{"compound": "tetragonal Ca2YZn3", "space_group": "#123", "method": "PET-OMAD-S (machine-learned potential)", "volume [Å³ per atom]": 22.9}
{"compound": "monoclinic Bi5SbS4Te5", "space_group": "#8", "system": "sheet, layer number N = 1", "method": "HSE06+D3(BJ)", "theoretical band gap [eV]": 1.58}
{"compound": "tetragonal Fe2Si", "space_group": "#123", "system": "(101)-oriented surface, film thickness 10.5 Å", "method": "GGA-PBEsol", "net moment [μB per atom]": 0.88}
{"compound": "orthorhombic Cu3Au5In", "space_group": "#44", "method": "r2SCAN meta-GGA", "density of states within about 0.4 eV of the Fermi level [states/eV per atom]": 0.301, "energy of mixing from Cu8In and Au8In in the I4/mmm structure [meV/atom]": -22.77}
{"compound": "monoclinic ordered SnSe1.5Te0.5", "space_group": "#6", "system": "sheet, layer number N = 1", "method": "r2SCAN+D3(BJ)", "cleavage energy [J/m²]": 0.30}
{"compound": "orthorhombic ordered In0.5Ga0.5P0.75As0.25", "space_group": "#38", "system": "Ti atom occupying an In lattice site (TiIn), 1/8 substitution", "method": "mTASK", "net spin moment of the cell [μB]": 1, "largest spin moment on one atom [μB]": 1.012}
{"compound": "BiCrF6", "space_group": "R-3", "system": "neutral Bi-on-Cr antisite, 32-atom cell", "method": "r2SCAN meta-GGA", "theoretical widest gap near the Fermi level [eV]": 3.078, "theoretical gap between filled and empty levels [eV]": 3.078}
{"compound": "tetragonal MnPtCu2", "space_group": "#123", "method": "GGA-PBEsol", "density of states within about 0.4 eV of the Fermi level [states/eV per atom]": 0.424, "spin polarisation near the Fermi level [%]": -33.28, "largest spin moment on one atom [μB]": 3.853}
{"compound": "orthorhombic Na2CdBr4", "space_group": "#65", "system": "neutral Na antisite on the Cd site (NaCd), simulation box of 28 atoms", "method": "mBEEF", "net spin moment of the cell [μB]": 0.998, "largest spin moment on one atom [μB]": 0.098}
{"compound": "α-P3N5", "space_group": "C2/c", "system": "S substituting for N (site 3 of 3), 1 in 30", "method": "GGA-PBEsol", "net spin moment of the cell [μB]": 1, "largest spin moment on one atom [μB]": 0.131}
{"compound": "Pd2Ag7", "space_group": "P-62m", "system": "Cd substituting for Ag (13-fold site), 1 in 21", "method": "GGA-PBEsol", "density of states within about 0.4 eV of the Fermi level [states/eV per atom]": 0.321}
{"compound": "rhombohedral YTaN2", "space_group": "#166", "system": "(10-10)-oriented surface, film thickness 3.7 Å", "method": "N12", "work function [eV]": 3.07}
{"compound": "hexagonal Mg2RhGa", "space_group": "#194", "system": "neutral native Rh interstitial (Rh_i), simulation box of 32 atoms", "method": "HSEsol", "density of states within about 0.4 eV of the Fermi level [states/eV per atom]": 0.347}
{"compound": "Hf3Zr2CN4", "space_group": "I4/mmm", "system": "Ta substituting for Zr, 1 in 10", "method": "r2SCAN meta-GGA", "lattice constant a [Å]": 3.227, "lattice constant c [Å]": 22.84, "mean distance from the doped site to its 6 nearest neighbours [Å]": 2.241, "change in volume per atom [%]": -0.572}
{"compound": "monoclinic Y3Cu2Zn4", "space_group": "#12", "system": "(110)-oriented surface, film thickness 7.9 Å", "method": "HSE03", "work function [eV]": 3.56}
{"compound": "tetragonal YZnSn2", "space_group": "#129", "system": "(100)-oriented surface, film thickness 8.6 Å", "method": "HSE06 hybrid DFT", "density of states within about 0.2 eV of the Fermi level [states/eV per atom]": 0.328}
{"compound": "trigonal TaMo5", "space_group": "#164", "system": "(10-10)-oriented surface, film thickness 7.7 Å", "method": "r2SCAN+D3(BJ)-ATM+SOC", "density of states within about 0.2 eV of the Fermi level [states/eV per atom]": 0.807}
{"compound": "monoclinic HfNi2Te3", "space_group": "#12", "system": "(001)-oriented surface, film thickness 14.2 Å", "method": "PBEsol+DMFT", "largest lasting moment of a d shell in the paramagnet [μB]": 0.309, "largest instantaneous moment of a d shell [μB]": 1.017, "mass enhancement of the quasiparticles": 1.732}
{"compound": "ZrPtZnIn", "space_group": "F-43m", "system": "(110) surface, 4.6 Å film", "method": "HSE06 hybrid DFT", "theoretical band gap [eV]": 0.00}
{"compound": "rhombohedral NaCd4P3", "space_group": "#166", "system": "(11-20)-oriented surface, film thickness 10.8 Å", "method": "GGA-PBEsol", "work function [eV]": 4.62}
{"compound": "monoclinic La4SbP2Se", "space_group": "#10", "system": "As atom occupying a P lattice site (AsP) (site 1 of 2), 1/8 substitution", "method": "PET-OMat-S (machine-learned potential)", "substitution energy [eV]": 0.06}
{"compound": "cubic TiNb3", "space_group": "#225", "system": "(110)-oriented surface, film thickness 13.8 Å", "method": "MACE-MPA-0 (machine-learned potential)", "surface energy [J/m²]": 1.89}
{"compound": "orthorhombic Cs2SnBr2Cl2I2", "space_group": "#69", "method": "HSE06 hybrid DFT", "remark": "doubtful", "hole mass (harmonic mean over directions) [m_e]": 1.060}
{"compound": "hexagonal Y2AuCuSi2", "space_group": "#187", "system": "(11-20)-oriented surface, film thickness 6.3 Å", "method": "HSE12", "remark": "doubtful: this k-mesh is coarse for a metal", "work function [eV]": 4.33}
{"compound": "Hf2ZnC", "system": "(10-10) film, around 8 Å in thickness, indices relative to the ordered structure's axes", "method": "r2SCAN meta-GGA", "work function [eV]": 3.82}
{"compound": "monoclinic CoCu4Al5", "space_group": "#12", "system": "(010)-oriented surface, film thickness 6.0 Å", "method": "GGA-PBEsol", "work function [eV]": 4.73}
{"compound": "Mg2Ge3O8", "space_group": "P63mc", "system": "neutral Li interstitial, 26-atom cell, from the pure elements", "method": "r2SCAN meta-GGA", "defect formation energy [eV]": -0.16}
{"compound": "tetragonal AgSbH4F2", "space_group": "#139", "method": "GGA-PBEsol", "theoretical band gap [eV]": 0.00}
{"compound": "monoclinic MoRuRhCo", "space_group": "#6", "system": "neutral vacancy on the Ru sublattice (VRu) (next to 2 Co, 4 Mo, 4 Rh and 2 Ru), vs. pure elements, 32 atoms/cell", "method": "vdW-DF2", "remark": "doubtful: it includes the strain energy of another functional's geometry", "defect formation energy [eV]": 0.68}
{"compound": "monoclinic Pd2InO4", "space_group": "#15", "system": "Zn atom occupying an In lattice site (ZnIn), 1/4 substitution", "method": "HSE06 hybrid DFT", "substitution energy [eV]": 2.50}
{"compound": "hexagonal CaNi4Ga6", "space_group": "#187", "method": "AM05", "density of states within about 0.4 eV of the Fermi level [states/eV per atom]": 0.405}
{"compound": "rhombohedral AgNO3", "space_group": "#167", "system": "neutral vacancy on the O sublattice (VO), vs. pure elements, 30 atoms/cell", "method": "r2SCAN+D3(BJ)", "remark": "doubtful: it includes the strain energy of another functional's geometry", "defect formation energy [eV]": 1.34}